| Crystal | Space group | System | Functional | Shear modulus μ [GPa] | Tensile modulus [GPa] |
|---|---|---|---|---|---|
| Ir3Se6Br2 | R-3 | - | r2SCAN | 53 | 133 |
| FeMoSi | F-43m | - | r2SCAN | 124 | 316 |
| GaCoTi4 | P4/mcc | spin-restricted | r2SCAN | 25.1 | 70.8 |
| HfMn26Co27 | Pm-3m | - | r2SCAN | 113 | 285 |
| Al2Ni3Mg3 | R-3m | - | r2SCAN | 58 | 147 |
| InRh2Ca2 | C2/c | - | r2SCAN | 28 | 75 |
| Zr5CSb3 | Pnma | - | r2SCAN | 40 | 105 |
| AlSc2Cu3O6 | P6322 | - | r2SCAN | 59 | 158 |